First-principles data

Q: What does r2SCAN give for the (110) surface of Y8Zn2In in C2/m (9.6 Å film)?
A: The mean distance to the nearest neighbour is 3.012 Å, the distance between the film's outermost nuclei is 8.992 Å and the shortest distance between two atoms is 2.849 Å.

Task: estimate the HSE06 result for Al4AsSb3 (11-20) in P3m1 (film thickness 4.3 Å).
Answer: mean distance to the nearest neighbour 2.534 Å, distance between the film's outermost nuclei 2.793 Å and shortest distance between two atoms 2.397 Å

Q: What does PBEsol give for a (10-11) film of Al (about 11 Å thick, with Cu for the outermost Al)?
A: The mean distance to the nearest neighbour is 2.575 Å, the height between the outermost atoms is 8.417 Å and the distance from a replaced site to the nearest atom of the rest of the film is 2.508 Å.

Task: estimate the r2SCAN result for the (11-20) surface of Cd2Zn2S3Te in R3m (6.1 Å film).
Answer: mean distance to the nearest neighbour 2.405 Å, distance between the film's outermost nuclei 5.224 Å and shortest distance between two atoms 2.254 Å

Q: What does r2SCAN give for AlTiSiN (10-10) in P6_3mc (film thickness 7.4 Å) (remark: doubtful: the cells may differ in a second way, such as a distortion that only some of them made, so their differences needn't come from the stated change)?
A: The mean distance to the nearest neighbour is 2.076 Å and the shortest distance between two atoms is 1.756 Å.

Q: What does r2SCAN give for the (001) surface of Pd5S2 in C2/c (5.3 Å film)?
A: The mean distance to the nearest neighbour is 2.291 Å, the distance between the film's outermost nuclei is 4.864 Å and the shortest distance between two atoms is 2.215 Å.

Task: estimate the HSE06 result for the (010) surface of Sc2S3 in C2/c (16.3 Å film).
Answer: mean distance to the nearest neighbour 2.492 Å, distance between the film's outermost nuclei 14.59 Å and shortest distance between two atoms 2.399 Å

Task: estimate the r2SCAN result for MnP-type PdSi (110) in Pnma (film thickness 7.3 Å).
Answer: mean distance to the nearest neighbour 2.356 Å, distance between the film's outermost nuclei 6.382 Å and shortest distance between two atoms 2.282 Å